Compound	System	Functional	Remark	Result
wurtzite-phase CdS (P6_3mc) with an In concentration of 5.5×10²⁰ cm⁻³ (2.78% of the Cd sites)	periodically repeated neutral impurity, at the pure host's r2SCAN+rVV10 lattice constants, SOC not included	TASK on r²SCAN geometries	not checked against measurements	Fermi level above the conduction band edge (undoped host with as many electrons in rigid bands) 0.822 eV; density of states at the Fermi level (undoped host with as many electrons in rigid bands) 1.3e+21 per eV per cm³
an O vacancy near the interface of HfO2/SiO2 on Si(001) (model 2)	0.0 Å into the Si from interface 1, the upper (001) face of Si against SiO2	HISS	one site in one model; shallow levels aren't counted	stable charge across the gap of Si 0.00 e
In₂O₃ in the amorphous state	O atom (bonded to 4 In; 2.58 Å from the defect) at interstitial H (charge -1; as H on metal; nearest metals In at 1.8 Å, In at 2.0 Å, In at 2.9 Å, In at 3.1 Å and In at 3.1 Å)	r²SCAN	such values missed their lab check; a learned potential made the glass; usually not the lowest form at this charge; includes a lasting rearrangement of the glass	quadrupole coupling C_Q of ¹⁷O 1.78 MHz; field-gradient asymmetry η 0.37
otherwise clean In0.25Ga0.75N(10-10)	reaction NH3(g) + CH3* → NH2* + CH4(g) (exchange with a surface group; the molecule's H atom bonds to the surface group's C atom, and the rest of the molecule stays on the surface) at a surface Ga atom, a neighbouring N bears H, 1.39 nm² cell	r²SCAN+rVV10	one random arrangement of the alloy; the saddle covers only a later part of the step	zero-point correction to the activation barrier (from the adsorbed state) -0.16 eV; zero-point correction to the transition-state energy (relative to the separated reactants) -0.03 eV